Calculated properties

We ran r2SCAN molecular dynamics on one impact of a neutral 25 eV Ar atom on Si(100)(2×1)-Cl, one Cl per dimer atom, with F substituted for Cl at 6.8 nm⁻² (along the normal, straight-in line passing 1.31 Å from Si (z = −2.5 Å) and 0.63 Å from Si (z = −3.8 Å), z from the top, slab at 0 K) (remark: not checked against measurements; not converged with the k-mesh; one trajectory, not a mean) and found that its relaxed depth of the Ar that stays (below the host's highest atom, negative above it) is 2.7 Å, its distance from the Ar that stays to the nearest Si atom (after relaxing) is 2.87 Å, its number of the slab's bonds left broken (between the atoms that remain, after relaxing) is 2 and its number of new bonds in the slab (between the atoms that remain, after relaxing) is 2.